gaseous AlMe2(dmae)⁺ (doublet, cation of: (2-dimethylaminoethoxo)dimethylaluminium) was studied in ωB97X-D3(BJ), where its Hirshfeld charge q(Al) equals 0.57 e, its least positive methyl ligand charge (Hirshfeld) equals -0.07 e, its most positive methyl ligand charge (Hirshfeld) equals 0.24 e, its Hirshfeld charge on the 2-dimethylaminoethoxo ligand equals 0.26 e, its Hirshfeld Nα − Nβ for the Al atom equals 0.11 and its lowest Hirshfeld spin population among the CH3 ligands equals 0.09.